r2SCAN+rVV10 run on silver bismuth disulfide (C2/c, no. 15) finished: net magnetic moment = 0.00 μB per atom
the study of doping limits (r2SCAN, against HSE06's band edges) run on Zn2SeS (Pna2_1, no. 33) finished: p-type doping limit above the valence-band top = -0.43 eV, n-type doping limit below the conduction-band bottom = 0.07 eV